Calculated properties

r2SCAN+rVV10 run on rhombohedral AlSbTeZn (space group R3m, no. 160), at T = 600 K finished: lattice thermal conductivity = 7.1 W m⁻¹ K⁻¹, lattice contribution to thermal conductivity in the isotopically pure limit = 7.1 W m⁻¹ K⁻¹, κL at 100 nm grain size = 3.9 W m⁻¹ K⁻¹, lattice contribution to the thermal diffusivity = 5.0 mm²/s, isochoric heat capacity per unit volume = 1.42 MJ/(m³ K), anharmonic phonon linewidth as a percentage of phonon frequency (weighted by heat capacity) = 2.0
r²SCAN run on hexagonal CsO₂Sm (space group P6₃/mmc, no. 194), at T = 300 K finished: lattice thermal conductivity = 6.1 W m⁻¹ K⁻¹, lattice contribution to thermal conductivity in the isotopically pure limit = 6.1 W m⁻¹ K⁻¹, κL at 100 nm grain size = 4.5 W m⁻¹ K⁻¹, lattice contribution to the thermal diffusivity = 3.2 mm²/s, isochoric heat capacity per unit volume = 1.90 MJ/(m³ K), anharmonic phonon linewidth as a percentage of phonon frequency (weighted by heat capacity) = 2.5